Calculated properties

single Ir adatom on Ir(111) with 25% of the surface-layer atoms replaced by Al
functional: r2SCAN+rVV10
remark: the added element's arrangement is assumed
closest Ir separation at the diffusion saddle point (lowest-barrier hop): 2.40 Å
vertical distance above the clean surface's outermost atom at the saddle of the minimum-barrier hop: 1.80 Å
q_Bader at the saddle point of the easiest hop: -0.26 e
absolute value of the Hirshfeld-projected spin moment on the adatom, easiest-hop TS: 1.30 μB

surface-hydroxylated alpha-Al2O3(0001) with bridged OH groups at an areal density of 15.3 nm⁻², ordered monolayer of the silanetriol C18H40O3Si (O-H* + R-Si(OH)3 → O-Si(OH)2R* + H2O, R = octadecyl)
functional: BEEF-vdW on rev-vdW-DF2 geometries
remark: this kind of calculation missed its lab check; the silanes aren't cross-linked
coverage Γ with the lowest energy per adsorbed molecule (3.41 or 5.11): 3.41 molecules/nm²

Ge(001)-(2×1):H surface, apart from the reacting sites, reaction GeH3* + H* → GeH2* + H2(g) (elimination from an adsorbed fragment; the group's H leaves with the other site's H) at the two atoms of one dimer (Ge-GeH3 and Ge-H), periodic surface cell, 2.56 nm²
functional: rev-vdW-DF2//r2SCAN+rVV10
remark: not checked against measurements
reaction energy to the separated products at the best site found: 0.95 eV

splitting of RuH2(PF3)3* into co-products RuH2(PF3)2* and PF3* on the (0001) face of ruthenium
functional: harmonic transition-state theory on rev-vdW-DF2
remark: this method missed its lab check on barriers; an earlier saddle may be higher
log10(kf/s⁻¹) at 200 °C: 10.8
log10(kf/s⁻¹) at 300 °C: 11.1
log10(kf/s⁻¹) at 400 °C: 11.4

hydrogenated amorphous silicon carbonitride (SiCN:H) with 39% H (modelled as Si36N22C28H54), reaction Si-N + H2O → Si-OH + H-N of one molecule with one Si-N bond, at one 1.79 Å bond picked for a low product, with the attacked Si bonded to 4 N, and the leaving N to 3 Si at angles of 112° and 127° to the bond, in the product
functional: r2SCAN+rVV10
remark: the glass is a bond-switching model
Bader charge on the attacked Si atom: 3.15 e
Bader charge q(N) of the leaving atom: -2.05 e
partial charge (Bader) on the molecule's O: -1.44 e
net atomic charge of the transferred H from Bader analysis: 0.48 e

bare C54 TiSi2(001) surface, reaction Mo(CO)6 → Mo(CO)5* + CO* (with further changes of bonds), surface cell area 1.57 nm², p = 10 Pa
functional: transition-state theory on r2SCAN+rVV10
remark: this method missed its lab check on sticking probabilities; includes a rearrangement of the surface; other bonds change too; the adsorbed molecule has a nearly broken bond; the product can fall back, so it assumes a further step that takes 1 s; the slab has a lower form
log10(net TOF / s⁻¹) at 150 °C, without competing reactions: 4.1
log10(net TOF / s⁻¹) at 250 °C, without competing reactions: 3.4
log10(net TOF / s⁻¹) at 350 °C, without competing reactions: 2.7
log10(net TOF / s⁻¹) at 450 °C, without competing reactions: 2.2

adsorbed SiCl2(CH3)2 on Ni(111)
functional: rev-vdW-DF2
minimum bond length from adsorbed-species chlorine to surface nickel: 2.48 Å
C–Si bond length in the adsorbate: 1.85 Å
d_max(Si-Cl) within the adsorbate: 2.13 Å

amorphous multicomponent oxide with In, Ga and Zn cations in a mole ratio of 3:1:1, O atom (bonded to 2 In and 1 Ga; 3.94 Å from the defect) at interstitial H (charge +1; as a hydroxyl; nearest metals In at 2.6 Å, Zn at 2.7 Å, In at 2.7 Å, Ga at 2.7 Å and In at 2.8 Å)
functional: DFT-r2SCAN
remark: such values missed their lab check; a learned potential made the glass
¹⁷O quadrupolar coupling constant C_Q: 5.29 MHz
asymmetry parameter of the nuclear quadrupole interaction: 0.58

gas-phase reaction GaMe2(NHiPr) → GaHMe2 + HN=CMe2
functional: transition-state theory on PBE0-D3(BJ)
remark: not checked against measurements; the saddle lies below the separated products
log10(k∞/s⁻¹) at 200 °C: -2.2
log10(k∞/s⁻¹) at 300 °C: 0.5
log10(k∞/s⁻¹) at 400 °C: 2.4

zinc-blende InP in F-43m, vacancy of In, charge 0, spin 1/2, about Cs symmetry, nucleus: P with 3 P at 2.25 Å, part of the defect, 5.2 Å from the atom with the most spin
functional: PBEsol on HSE06 geometries
remark: a lower, rearranged state exists; the state is in doubt
Voronoi spin population of the atom: 0.002 electrons

reaction Cu(dmap)2* → Cu(CH3N(CH3)CH2C(CH3)O)(dmap)* + H* on Cu(111), dmap: 1-dimethylamino-2-propoxide
functional: RPBE//rev-vdW-DF2
remark: this method puts whole depositions too far uphill
reaction energy relative to isolated adsorbed species, without coadsorbate interactions: -0.06 eV

CCCHCHCC adsorbed on the Al/Ni termination of NiAl(110)
functional: rev-vdW-DF2
remark: this method missed its lab check
E_f (vs. CH4(g), H2(g)): 8.87 eV

O interstitial in 4:1:1 (In:Ga:Zn) amorphous In-Ga-Zn oxide, site geometry at q = 0: peroxide, O(1)–Zn 2.04 Å, O(1)–In 2.20, 2.46 Å, O(2)–In 2.10, 2.35 Å, EF = EC, ½O2 reference
functional: HISS
remark: a learned potential made the glass; not checked against measurements, and a related check on crystals missed; one site in one model
E_f (q = 0): 1.02 eV
E_f (q = -2): -1.36 eV

(K, Ta) co-doped Ruddlesden-Popper Sr3Ti2O7 (2 K on Sr sites and 2 Ta on Ti sites per 2 formula units), lowest arrangement found, stress-free, space group C2, the ideal Ruddlesden-Popper cell's axes a ≤ b
functional: DFT-PBEsol
remark: the same calculation in r2SCAN+rVV10 missed its lab check; the cell is polar, so this may be a frozen ferroelectric's response
ω_soft (E ∥ a): 29 cm⁻¹
soft-mode frequency along the b axis: 29 cm⁻¹
frequency of the c-polarised soft phonon: 152 cm⁻¹
soft-mode fraction of the ionic dielectric constant along a: 0.25
relative contribution of the soft mode to the lattice dielectric constant along b: 0.21
fractional soft-mode contribution to ε_ion along c: 0.16

pseudomorphic Nb on monolayer WSe2
functional: DFT-PBEsol
remark: the same calculation in r2SCAN+rVV10 missed its lab check on wetting; the program warned about an electronic state
binding energy per atom of the first monolayer relative to free atoms (positive = bound): 5.16 eV

pristine SrO-terminated (001) facet of SrTiO3 in its tetragonal phase, etch step SF4(g) → F (on 2 Sr) + F (on 3 Sr and 1 Ti) + SF2 (on 2 O and 2 Sr) (SF4 breaking its S-F bond), 1.21 nm^2 surface supercell
functional: rev-vdW-DF2//r2SCAN+rVV10
remark: not checked against measurements; the path starts from an adduct; the saddle covers only a later part of the step; the saddle covers only part of the step
backward reaction barrier: 1.93 eV

the aqueous oxidation of the Ge-Si bond of GeH3-SiH3 (a cluster model of SiGe) by H2O2, 3 further explicit waters, etchant at 1 mol/L, multistep oxidation
functional: ωB97M-V/SMD//B3LYP-D4
remark: this method missed its lab check; ωB97M-V's barriers for Ge and SiGe are far above those from measured etch rates
gas-phase electronic term ΔE‡_gas of the Gibbs energy of activation at 25 °C: 99.1 kJ mol⁻¹
continuum solvation contribution to ΔG‡ at 25 °C: -8.7 kJ mol⁻¹
zero-point energy contribution to the Gibbs free energy of activation at 25 °C: -2.5 kJ mol⁻¹
thermal enthalpy contribution to the Gibbs free energy of activation at 25 °C: -2.6 kJ mol⁻¹
−TΔS contribution to ΔG‡ at 25 °C: 52.5 kJ mol⁻¹

fourth transition state in the aqueous cleavage of the Si-N bond of Si(NH2)3-NHSiH3 (a cluster model of silicon nitride) by HF2⁻, 3 further explicit waters, etchant at 1 mol/L, associative path; at this point: Si-N breaks
functional: B3LYP-D4/C-PCM
interatomic distance r(Si-N) for the bond to the departing group: 2.796 Å
imaginary-mode frequency νi (magnitude): 78 cm⁻¹

gaseous TaF3Cl2, name: dichlorotrifluorotantalum
functional: ωB97M-V//ωB97X-D3(BJ)
remark: not checked against measurements
IE_v: 12.70 eV
adiabatic ionization potential: 10.95 eV
VEA: 1.28 eV
AEA: 2.05 eV
vertical detachment energy (VDE) of the anion: 2.69 eV

the gas-phase protolysis MoO2Br2 + CH3OH → MoO2(CH3O)Br + HBr
functional: transition-state theory with Eckart tunneling on r2SCAN-D4//ωB97X-D3(BJ)
remark: the same calculation in ωB97M-V missed its lab check on rates
common logarithm of the high-pressure limiting rate coefficient in cm³ molecule⁻¹ s⁻¹ at 100 °C: -17.5
common logarithm of the high-pressure limiting rate coefficient in cm³ molecule⁻¹ s⁻¹ at 200 °C: -16.8
common logarithm of the high-pressure limiting rate coefficient in cm³ molecule⁻¹ s⁻¹ at 300 °C: -16.3
common logarithm of the high-pressure limiting rate coefficient in cm³ molecule⁻¹ s⁻¹ at 400 °C: -16.0

inward hopping of C at the Ta (110) facet, carbon at 1.6 atoms per nm², moving from its lowest energy minimum at depths up to 2.15 Å to its lowest at depths of 2.15 to 4.3 Å
functional: BEEF-vdW on rescaled rev-vdW-DF2 geometries
overall activation barrier Ea (not ZPE-corrected): 1.87 eV

the aqueous cleavage of the Ti-N bond of Ti(NH2)3-NHTi(NH2)3 (a cluster model of a nitrogen-rich nitride of Ti) by acid hydrolysis with H3O⁺, 3 further explicit waters, etchant at 1 mol/L, hydrolysis
functional: ωB97M-V/C-PCM//B3LYP-D4
remark: this method missed its lab check; the change with temperature is unreliable; the metal has fewer neighbors than in many solids, so may react far more easily than its film; the metal may hold too few waters; ωB97M-V's barriers on metals are below measured ones; forms with a further bridge, which can be much lower, were left out
log10 of the reaction rate per bond in 1/s from the Eyring equation at 80 °C with 1 M etchant: 6.0
log10 of the reaction rate per bond in 1/s from the Eyring equation at 160 °C with 1 M etchant: 7.3

the gas-phase reaction PH3 → PH2 + H
functional: ωB97M-V//PBE0-D3(BJ)
bond strength as the dissociation enthalpy at T = 298 K: 346.8 kJ mol⁻¹
reaction Gibbs energy, ΔrG, at T = 298 K and p = 1 bar: 312 kJ mol⁻¹
reaction Gibbs energy, ΔrG, at T = 500 K and p = 1 bar: 287 kJ mol⁻¹
reaction Gibbs energy, ΔrG, at T = 700 K and p = 1 bar: 262 kJ mol⁻¹

wurtzite AlN co-doped with Mg (8.33% of cation sites) and Si (8.33% of cation sites), (0001) film, in-plane biaxial strain 0%, a single quasi-random Al40Mg4Si4N48 configuration
functional: HSE06 on r2SCAN+rVV10 geometries
remark: this method missed its lab check
calculated bandgap (counting any defect levels): 4.96 eV

alpha-SnO in P4/nmm, Ba on Sn's site
functional: r2SCAN+rVV10
distance between Ba and its nearest neighbor O in the 0 charge state: 2.59 Å
Ba dopant offset from the lattice site at q = 0: 0.34 Å

a shorted capacitor of wurtzite GaN (0001) between Nb-ended NbN(111) electrodes, 8 cation planes thick, rock-salt NbN strained to fit the film, single domain, at the interface that the polarization points away from
functional: r2SCAN+rVV10
remark: not checked against measurements; an interface reacted
interlayer spacing between the last cation layer of the film and the first electrode layer: 2.75 Å
first-layer buckling of the electrode: 0.00 Å
Q_Bader/A of the electrode's nearer half: 5.17 e/nm²
Bader atomic charge averaged over the film's outermost N atoms: -1.63 e
furthest extent of the film's nitrogen beyond its last cation layer towards the electrode: 0.62 Å

the gas-phase dissociative electron attachment e⁻ + MoHCl2 → MoCl2⁻ + H
functional: ωB97M-V//ωB97X-D3(BJ)
remark: not checked against measurements
thermodynamic threshold energy at 0 K: 0.11 eV

amorphous multicomponent oxide with In, Ga and Zn cations in a mole ratio of 5:1:6, O atom (bonded to 3 In and 1 Zn; 3.26 Å from the defect) at an O vacancy holding one H (charge +1; as H on metal; the missing O was bonded to 2 In and 2 Zn; nearest metals Zn at 1.9 Å, In at 2.0 Å, In at 2.2 Å, Zn at 2.4 Å and Zn at 3.0 Å)
functional: DFT-r2SCAN
remark: such values missed their lab check; a learned potential made the glass
¹⁷O quadrupolar coupling constant C_Q: -2.50 MHz
asymmetry parameter of the nuclear quadrupole interaction: 0.29

(111)-oriented CoSi2 with a bare surface ending in the atomic planes Si, Co, Si, Cl atom (in Cl3Zr; bonded to Zr) of reacted ZrCl4 (split into Cl3Zr (on Co and Si) and Cl (on Co and Si)), coverage 0.91 × 10¹⁴ cm⁻²
functional: PBEsol ΔSCF on r2SCAN+rVV10 geometries
remark: not checked against measurements; other products may be lower
Cl 2p3/2 binding energy shift relative to Cl bonded to Zr in gas-phase ZrCl4 (work function of the adsorbate-free surface added): -2.64 eV

amorphous SiO2 with a methylated surface, used as a model of SiOCH, having 2.8 Si-CH3 and 1.4 OH per square nanometer, reaction O-H* + SiH3(NSi2H6) → O-SiH2(NSi2H6)* + H2, simulation cell cross-section 1.45 nm²
functional: HSE06-D3(BJ)//r2SCAN+rVV10
remark: not checked against measurements; one patch of a glass that a learned potential made; the slab may have a lower form
reaction energy before product desorption, relative to the separated reactants: -1.57 eV
ΔEr for non-interacting reactants going to non-interacting products: -1.50 eV
energy of desorption of the volatile product: 0.07 eV

gaseous nBuOH, name: 1-butanol
functional: ωB97M-V//ωB97X-D3(BJ)
remark: not checked against measurements
adiabatic ionization energy (AIE) including structural rearrangement of the cation: 9.41 eV

hydroxylated monoclinic ZrO2(-111), with 4.5 bridging OH per nm², reaction [C2H5O]* + Ru(EtCp)2 → EtCp* + [C2H5O]Ru(EtCp) (Ru(EtCp)2 = bis(ethylcyclopentadienyl)ruthenium) at a full inhibitor layer of ethanol (bound by EtOH + OH* → C2H5O* + H2O; 4.5 per nm²), less one molecule per cell,, 1.33 nm² cell, gas at 10 Pa
functional: transition-state theory on optB88-vdW//r2SCAN+rVV10
remark: not checked against measurements; a higher saddle may lie on the way; from a constrained structure, not a true saddle; the constraint may raise the top; the separated products may be too high; with estimated vibrations
log10(net TOF / s⁻¹) at 150 °C, without competing reactions: -34.8
log10(net TOF / s⁻¹) at 250 °C, without competing reactions: -28.5
log10(net TOF / s⁻¹) at 350 °C, without competing reactions: -24.2